First-principles data

HSE06 ΔSCF on r²SCAN+rVV10 geometries run on pristine (0001) facet of α-phase Al₂O₃, C atom (bonded to H and 2 C; one of 5 alike) of intact adsorbed benzene, coverage 0.73 per nm² finished: carbon 1s ionisation energy referred to the adsorbate-free surface's vacuum level after calibration against a single measured line = 290.48 eV
PBEsol ΔSCF on r²SCAN+rVV10 geometries run on α-cristobalite SiO₂(101) with 4.9 Q³ silanols/nm², C atom (in C8H13HfO; bonded to 3 H and O) of the adsorbed product of the step O-H* + Hf(MeCp)2Me(OMe) → O-Hf(MeCp)Me(OMe)* + MeCpH, coverage 0.61 per nm² (remark: its lab check passed, but had no case like this; the product may have lower forms) finished: carbon 1s ionisation energy referred to the adsorbate-free surface's vacuum level after calibration against a single measured line = 291.84 eV
RPBE ΔSCF on r²SCAN+rVV10 geometries run on adsorbate-free Mo (110) facet, C atom (in C2H5; bonded to 3 H and C, and to Mo of the surface) of reacted GaEt3 (split into C4H10Ga (on Mo) and C2H5 (on Mo)), coverage 0.89 per nm² (remark: its lab check passed, but had no case like this; other products may be lower) finished: BE(C 1s) relative to the Fermi edge with single-line experimental calibration = 285.04 eV
RPBE ΔSCF on r²SCAN+rVV10 geometries run on Ru(0001), with a quarter layer of O in hcp hollows (2×2), C atom (bonded to 3 H and N; C-N 1.42 Å; one of 2 alike) of intact adsorbed ZrCp(NMe2)3, coverage 0.99 per nm² (remark: its lab check passed, but had no case like this) finished: BE(C 1s) relative to the Fermi edge with single-line experimental calibration = 285.01 eV